Computed values

According to Stillinger-Weber (force field), Zn6S2TeSe3 (P1) (-1.5% uniaxial strain along [001]) has a volume of 22.7 A^3/atom.
At the r2SCAN+rVV10 level, WRh2 (Cmcm) shows a volume of 14.1 A^3/atom.
According to r2SCAN, AlGaY₃Sb₅ (R3m, no. 160) has a volume of 36.4 A^3/atom.
At the PET-MAD-S 1.6 (machine-learned potential) level, GaAl₂Ag₃Sc₃Li₃ (Imm2, no. 44) shows a volume of 17.0 A^3/atom.
According to SevenNet-0 (machine-learned potential), TaNbWMo (P4mm) has a volume of 17.0 A^3/atom.
At the MACE-MPA-0 (machine-learned potential) level, Nb₅V₂ (R3̄m, no. 166) shows a volume of 17.0 A^3/atom.
At the PBEsol level, SnMn₂CdO₆ (R3, no. 146) shows a volume of 11.2 A^3/atom.
At the PBEsol level, Ga₂Ag₂La (I4/mmm, no. 139) shows a volume of 20.4 A^3/atom.